DFT results

Task: estimate the RPBE//r2SCAN+rVV10 result for F adsorbed on clean Al(110), coverage 2.2 nm⁻² (periodic surface cell, 0.90 nm² in area) (remark: r2SCAN+rVV10 missed its lab check on level shifts).
Answer: work function 5.01 eV and change in work function from the unmodified surface 0.98 eV

Q: What does RPBE//rev-vdW-DF2 give for the surface reaction CH3CO(ads) + O(ads) → CH2CO(ads) + OH(ads) on Ir(211) (remark: the barrier may be too low, as DFT didn't follow the whole path)?
A: The activation barrier from the separately adsorbed reactants is 1.96 eV.

Task: estimate the DFT (PBEsol) result for wurtzite-type AlN with lanthanum substituted on 33.3% of the cation sites ((0001)-oriented film at -3% biaxial strain, single Al32La16N48 special quasirandom structure) (remark: the same calculation in r2SCAN+rVV10 missed its lab check; functionals disagree widely).
Answer: electromechanical coupling kt² 0.8 %

Task: estimate the TASK on r2SCAN+rVV10 geometries result for the Al(111)/w-Al0.67Sc0.33N(0001)/Al(111) capacitor in short circuit (monodomain ferroelectric 12 cation layers thick, fcc Al strained to be commensurate with it, less abundant cation ordered into zigzag chains, sharp interfaces) (remark: the same calculation in r2SCAN+rVV10 missed its lab check; an electrode reconstructed; includes any change in the interface's bonding).
Answer: change in the electron barrier on polarization switching (pointing away from the electrode minus toward it) -0.25 eV

Task: estimate the RPBE//r2SCAN+rVV10 result for the reaction Cu* + 2 H(Me2amd)(g) → Cu(Me2amd)2(g) + H2(g) (Me2amd = N,N'-dimethylacetamidinate) at the added Cu atom (originally bonded to 3 Cu) on Cu(111) with an adatom (1.37 nm² cell) (remark: not checked against measurements).
Answer: overall reaction energy per atom removed 1.34 eV

Q: What does HISS give for V_O near the Al2O3/Al0.25Ga0.75N(0001) interface (Al0.25Ga0.75N(000-1)/a-Al2O3, N face, interface 2, 4.7 Å into a-Al2O3, site coordinated by 3 Al, Fermi energy at the Al0.25Ga0.75N valence-band edge, vs. O2 molecules) (remark: one site in one model; a lower structure may be missing; not checked against measurements)?
A: The formation energy (charge +2) is -0.18 eV.

Task: estimate the HSE06 hybrid DFT result for C on Si's site next to a vacancy of N in β-Si3N4 (P63/m) (charge -2, spin 1/2, on the N site with 3 Si at a mean 1.74 Å, about C1 symmetry, nucleus: Si with 4 N at 1.72 to 1.73 Å, 2.59 Å from the atom with the most spin).
Answer: net spin on the atom (in its Voronoi cell) 0.020 electrons, net s spin on the atom (in its PAW sphere) 0.006 electrons, net p spin on the atom (in its PAW sphere) 0.009 electrons and net d spin on the atom (in its PAW sphere) 0.002 electrons

Task: estimate the HSE06 hybrid DFT result for Fe_{Si} in sinoite (disilicon dinitride oxide) (charge 0, spin 2, about C1 symmetry, nucleus: N with 2 Si at 1.70 Å and 1 Fe at 1.88 Å, 1.88 Å from the atom with the most spin).
Answer: isotropic ¹⁴N hyperfine coupling a 8.50 MHz, axial ¹⁴N hyperfine coupling b (A∥ = a + 2b) -1.23 MHz, quadrupole coupling eQVzz/h of ¹⁴N -1.48 MHz, field-gradient asymmetry η 0.20, net spin on the atom (in its Voronoi cell) 0.184 electrons and net s spin on the atom (in its PAW sphere) 0.013 electrons

Task: estimate the RPBE-D3(0) on r2SCAN+rVV10 geometries result for one Cl2 molecule on free-standing monolayer h-BN with a ten-atom hole (two fused rings) whose 8 rim atoms each carry one H (the relaxed defect's two sides differ, and one is called the upper) (remark: r2SCAN+rVV10 missed its lab check on the few such cases measured; bonds of the sheet break open; the molecule pulls one of the sheet's atoms from its place; HCl comes free of the sheet; one such state, which may not be the lowest).
Answer: energy relative to the free gas (dissociated) -2.62 eV

Q: What does r2SCAN+rVV10 give for a full inhibitor layer of octylphosphonic acid (bound by OctPO3H2 → PC8H18O3* + ½ H2) on bare W(110) (1.48 nm² cell, 5.4 molecules per nm²) (remark: this method missed its lab check on layers' densities and losses; its electronic state is in doubt)?
A: The mean reaction energy per molecule is -3.24 eV and the reaction energy of putting back the most weakly held molecule is -2.90 eV.

Task: estimate the RPBE on rescaled PBEsol geometries result for a free-standing 0.44 nm diameter [111] nanowire of platinum (Pt) (Fm-3m) (7 atoms/cell).
Answer: largest atomic magnetic moment 0.80 μB, lowest atomic magnetic moment (negative if opposed to the largest) 0.22 μB and net sum of the atomic magnetic moments (per 7-atom cell) 5.02 μB

Q: What does scalar-relativistic LDA give for a neutral Rh atom interacting with a neutral Xe atom in vacuum (head-on approach along the lowest potential curve found, at the stated c.m. energy) (remark: not checked against measurements)?
A: The distance of closest approach (at 1000 eV) is 0.718 Å and the distance of closest approach (at 3000 eV) is 0.519 Å.

Task: estimate the PBE0-D3(BJ) result for the gas-phase reaction InMe2(tBu) → InHMe2 + Me2C=CH2.
Answer: magnitude of the transition state's imaginary frequency 958 cm-1, C-H distance in the transition state (breaking bond) 1.624 Å, In-C distance in the transition state (breaking bond) 2.406 Å and In-H distance in the transition state (forming bond) 1.881 Å

Task: estimate the r2SCAN meta-GGA result for polar orthorhombic (Pca21) Hf0.5Zr0.5O2 with Lu on 6.25% of the cation sites and Ta on 6.25% of the cation sites (fully relaxed, one Hf14Zr14Lu2Ta2O64 SQS, uniform shift-across (SA) switching path through Pbcm, O passing through the cation planes) (remark: the same calculation in r2SCAN+rVV10 missed its lab check; real films switch at far lower fields).
Answer: intrinsic coercive field from the path's steepest slope (forward) 17.0 MV/cm and intrinsic coercive field from the path's steepest slope (backward) 16.9 MV/cm

Q: What does ωB97M-V//ωB97X-D3(BJ) give for the gas-phase reaction Hf(CH3O)3Cp + cyclo[OSiH2OSiH2OSiH2] → Hf(OSiH2OSiH2OSiH2(cyclo[CHCHCHCHCH]))(CH3O)3 (second reactant: a molecular model of a siloxane ring of three Si; surface modeled: silica)?
A: The Eckart tunneling factor at the highest transition state (100 °C) is 1, the Eckart tunneling factor at the highest transition state (200 °C) is 1, the Eckart tunneling factor at the highest transition state (300 °C) is 1 and the Eckart tunneling factor at the highest transition state (400 °C) is 1.

Task: estimate the r2SCAN meta-GGA result for C_{i} in 4H-silicon carbide (net spin moment: 1 μB for charge -1, 0 μB for charge -2) (remark: such values missed their lab check).
Answer: relaxation energy (charge -1, from the geometry of charge -2) 0.42 eV, Huang Rhys factor (charge -1, from the geometry of charge -2) 7.1, effective phonon energy (charge -1, along the -1/-2 configuration coordinate) 52 meV, relaxation energy (charge -2, from the geometry of charge -1) 0.39 eV, Huang Rhys factor (charge -2, from the geometry of charge -1) 6.1 and effective phonon energy (charge -2, along the -1/-2 configuration coordinate) 57 meV

Q: What does r2SCAN+rVV10 give for layered hexagonal (held flat) GaN with La on 16.7% of the cation sites (clamped to the wurtzite phase's (0001) plane at +1% biaxial strain, one quasi-random Ga40La8N48 cell) (remark: the same calculation in HSE06 missed its lab check)?
A: The calculated band gap (counting any defect levels) is 1.39 eV.

Q: What does ωB97M-V/SMD//B3LYP-D4 with no outer waters give for the aqueous conversion of [VO(C2H5NO2)(OH)2(H2O)2]⁺ (distorted octahedral, singlet, ligand bound by 1 carboxyl O, protonated at amine N) to [VO2(C2H5NO2)(H2O)2]⁺ (trigonal bipyramidal, singlet, ligand bound by 1 carboxyl O, protonated at amine N) (balanced by liquid water; ligand, in any protonation state: glycinate) (remark: not checked against measurements)?
A: The standard Gibbs energy change at 25 °C is -7.5 kJ/mol.

Q: What does harmonic transition-state theory on r2SCAN+rVV10//rev-vdW-DF2 give for the dissociation of adsorbed BH3 into adsorbed BH2 and H on (CH3)3CN-precovered Mo(110) (1.7 (CH3)3CN per nm²) (slab area 1.75 × 10⁻¹⁴ cm² per cell) (remark: the same calculation in rev-vdW-DF2 missed its lab check on clean surfaces' barriers)?
A: The log10 of the forward rate constant in s⁻¹ (200 °C) is 11.1, the log10 of the forward rate constant in s⁻¹ (300 °C) is 11.6, the log10 of the forward rate constant in s⁻¹ (400 °C) is 11.9 and the log10 of the backward rate constant in s⁻¹ (300 °C, per site at unit coverages) is 6.9.

Task: estimate the LAK on r2SCAN geometries result for an In atom (with a share of the trapped electrons; neighbours O at 2.12, 2.24, 2.31 and 2.32 Å; nearest metal In at 3.04 Å; 1.41 Å from the defect) at an O vacancy (charge 0; the missing O was bonded to 3 In; nearest metals In at 1.4 Å, In at 2.1 Å, In at 2.4 Å, In at 3.3 Å and In at 3.3 Å) in amorphous In-Zn-O with In:Zn = 2:1 (remark: such values missed their lab check, which had only other elements; a learned potential made the glass).
Answer: quadrupole coupling C_Q of ¹¹⁵In -230 MHz and field-gradient asymmetry η 0.46

Task: estimate the rev-vdW-DF2//r2SCAN+rVV10 result for adsorbed SiH4 on hydroxylated anatase-TiO2(001), 4.7 terminal OH/nm² (molecular adsorbate, areal density 0.78 nm⁻²) (remark: not checked against measurements; the real surface's reconstruction is left out).
Answer: adsorption energy (negative if bound) -0.22 eV

Task: estimate the r2SCAN-D4//ωB97X-D3(BJ) result for the gas-phase reaction HfI4 + Si(CH3)(OSiH3)3 → Hf(CH3)I3 + SiI(OSiH3)3 (second reactant: a molecular model of a methyl; surface modeled: a low-k organosilicate) (remark: not checked against measurements).
Answer: reaction enthalpy at 298 K 103.6 kJ/mol

Task: estimate the LAK on r2SCAN geometries result for an O atom (bonded to 1 Ga and 3 Zn; 2.87 Å from the defect) at an O vacancy holding two H (charge 0; as two H on metals; the missing O was bonded to 1 In, 1 Ga and 1 Zn; nearest metals Ga at 1.8 Å, Zn at 2.2 Å, In at 2.3 Å, Zn at 2.8 Å and Ga at 3.6 Å) in InGaZnO4 in the amorphous state (remark: such values missed their lab check; a learned potential made the glass; includes a lasting rearrangement of the glass).
Answer: quadrupole coupling C_Q of ¹⁷O -2.35 MHz

Q: What does PBEsol ΔSCF on r2SCAN+rVV10 geometries give for an F atom (bonded to Al of the surface) of reacted CF2 (split into CF (on Ru) and F (on Al)) on pristine RuAl (110) facet (areal coverage of 1.00 per square nanometer) (remark: its lab check passed, but had no case like this; other products may be lower)?
A: The core-level F 1s binding energy (from the Fermi level, calibrated to one measured line) is 684.24 eV.